First-principles data

| crystal | system | method | remark | result |
|---|---|---|---|---|
| gas-phase reaction AlH2(NHMe) → AlH3 + HN=CH2 | - | ωB97M-V//PBE0-D3(BJ) | not checked against measurements | reaction enthalpy at 298 K 205.4 kJ/mol; Gibbs energy of reaction at 298 K and 1 bar 163 kJ/mol; Gibbs energy of reaction at 500 K and 1 bar 134 kJ/mol; Gibbs energy of reaction at 700 K and 1 bar 106 kJ/mol |
| RuCp2 adsorbed on Si(100)-(2×1), with one Cl on each dimer atom | molecular adsorption, coverage 0.85 nm⁻² | HSE06-D3//r²SCAN+rVV10 | not checked against measurements | adsorption energy (negative if bound) -0.55 eV |
| Gd,Si-codoped polar orthorhombic (Pca2_1) Hf0.5Zr0.5O2 with Gd on 6.25% and Si on 3.12% of the cation sites and compensating vacancies on 1.56% of the O sites | no applied stress, one quasirandom Zr15Hf14Gd2SiO63 supercell, single-domain homogeneous reversal, Pbcm-mediated, O crossing from one side of the cation planes to the other | PBEsol | not checked against measurements | switching barrier 133.3 meV per formula unit; energy of the reversed state relative to the start, with the dopants left in place 11.7 meV per formula unit; spontaneous polarization (half the charge switched along c) 70.6 μC/cm² |
| tetragonal (P42/nmc) phase of ZrO2 doped with Al on 6.25% of cation sites, with 1.56% of the O sites vacant for charge compensation | lattice-matched to the polar phase's (111) plane under -1% biaxial strain, own minimum-energy orientation, cation disorder from a single Zr30Al2O63 SQS | r²SCAN+rVV10 | this method missed its lab check; functionals disagree widely | mean static permittivity (at fixed strain) 47.1; static permittivity normal to the film (at fixed strain, with its fourfold axis at about 55° to the film's normal) 59.3; lowest principal static permittivity (at fixed strain) 19.2; middle principal static permittivity (at fixed strain) 44.4; highest principal static permittivity (at fixed strain) 77.7 |